Calculated properties

When a Zn atom (bonded to 3 O and 1 H; to 4 O without the defect; 1.78 Å from the defect) at an O vacancy holding two H (charge 0; as two H on metals; the missing O was bonded to 2 In, 1 Ga and 1 Zn; nearest metals Ga at 1.7 Å, Zn at 2.1 Å, In at 2.5 Å, In at 2.8 Å and Ga at 2.9 Å) in reduced-density amorphous InGaZnO4 (ρ = 5.53 g cm⁻³) is calculated with DFT-r2SCAN (remark: such values missed their lab check; a learned potential made the glass; the sign means little, as η is near 1), the C_Q(⁶⁷Zn) is 24.6 MHz and the EFG asymmetry parameter η is 0.94.